{"compound": "exchange reaction AlF3(g) + BH3(g) → AlHF2(g) + BH2F(g)", "method": "collision-limit rate theory on CCSD(T)//ωB97X-D3(BJ)", "remark": "not checked against measurements; no saddle was found, and the real rate may be far lower", "base-10 logarithm of an upper limit to the limiting high-pressure rate constant k∞ in cm³ molecule⁻¹ s⁻¹ at 100 °C": -11.3, "base-10 logarithm of an upper limit to the limiting high-pressure rate constant k∞ in cm³ molecule⁻¹ s⁻¹ at 200 °C": -10.6, "base-10 logarithm of an upper limit to the limiting high-pressure rate constant k∞ in cm³ molecule⁻¹ s⁻¹ at 300 °C": -10.2, "base-10 logarithm of an upper limit to the limiting high-pressure rate constant k∞ in cm³ molecule⁻¹ s⁻¹ at 400 °C": -9.9}